DFT results

crystal & space group & functional & result \\
\hline
C9H21CuIN3 & P-1 & r²SCAN+rVV10 & number of 2p electrons per nitrogen atom in filled states 3.6; occupied N 2p band center relative to the valence band maximum -5.70 eV; number of 1s electrons per hydrogen atom in filled states 0.7; occupied H 1s band center relative to the valence band maximum -6.31 eV; number of 3d electrons per copper atom in filled states 9.8; occupied Cu 3d band center relative to the valence band maximum -1.41 eV \\
IrCo2MgC & P4/mmm, tetragonal & r2SCAN & number of 3d electrons per cobalt atom in filled states 7.8; barycentre of the filled part of the Co 3d band referenced to the Fermi energy -2.38 eV; number of 5d electrons per iridium atom in filled states 7.9; barycentre of the filled part of the Ir 5d band referenced to the Fermi energy -3.46 eV; number of 2p electrons per carbon atom in filled states 3.5; barycentre of the filled part of the C 2p band referenced to the Fermi energy -6.13 eV \\
VMn2Se6 & C2/m, monoclinic & r²SCAN+rVV10 & number of 3d electrons per manganese atom in filled states 5.3; barycentre of the filled part of the Mn 3d band referenced to the Fermi energy -3.47 eV; number of 3d electrons per vanadium atom in filled states 3.7; barycentre of the filled part of the V 3d band referenced to the Fermi energy -1.98 eV; number of 4p electrons per selenium atom in filled states 4.5; barycentre of the filled part of the Se 4p band referenced to the Fermi energy -3.01 eV \\
Sr3GeN & Pm-3m, cubic & r²SCAN+rVV10 & number of 4s electrons per germanium atom in filled states 1.8; barycentre of the filled part of the Ge 4s band referenced to the Fermi energy -6.98 eV; number of 4p electrons per germanium atom in filled states 3.9; barycentre of the filled part of the Ge 4p band referenced to the Fermi energy -0.58 eV; number of 2p electrons per nitrogen atom in filled states 4.8; barycentre of the filled part of the N 2p band referenced to the Fermi energy -0.96 eV \\
BiCeTl2S4 & P2/m, monoclinic & r²SCAN+rVV10 & number of 6s electrons per thallium atom in filled states 1.9; occupied Tl 6s band center relative to the valence band maximum -5.37 eV; number of 6p electrons per thallium atom in filled states 0.9; number of 5d electrons per cerium atom in filled states 1.7; number of 4f electrons per cerium atom in filled states 1.2; occupied Ce 4f band center relative to the valence band maximum -0.30 eV \\
InAuV4C2 & P-6m2, hexagonal & r2SCAN & number of 5p electrons per indium atom in filled states 2.3; barycentre of the filled part of the In 5p band referenced to the Fermi energy -3.79 eV; number of 2p electrons per carbon atom in filled states 3.3; barycentre of the filled part of the C 2p band referenced to the Fermi energy -4.60 eV \\
GaAu3Cu2 & Cmmm, orthorhombic & r2SCAN & number of 3d electrons per copper atom in filled states 9.8; barycentre of the filled part of the Cu 3d band referenced to the Fermi energy -2.57 eV; number of 5d electrons per gold atom in filled states 9.7; barycentre of the filled part of the Au 5d band referenced to the Fermi energy -5.04 eV; number of 4s electrons per gallium atom in filled states 1.3; barycentre of the filled part of the Ga 4s band referenced to the Fermi energy -7.05 eV \\
RhTl3O3 & P21/m, monoclinic & r²SCAN+rVV10 & number of 6s electrons per thallium atom in filled states 1.5; barycentre of the filled part of the Tl 6s band referenced to the Fermi energy -5.06 eV; number of 6p electrons per thallium atom in filled states 0.9; barycentre of the filled part of the Tl 6p band referenced to the Fermi energy -4.43 eV; number of 4d electrons per rhodium atom in filled states 7.3; barycentre of the filled part of the Rh 4d band referenced to the Fermi energy -2.47 eV \\